Simulation summary

LiLuPtSn (F4̄3m); r²SCAN (remark: without LO-TO splitting); top optical phonon 333 cm⁻¹
WSTe (R3m); rVV10 (remark: without LO-TO splitting); top optical phonon 379 cm⁻¹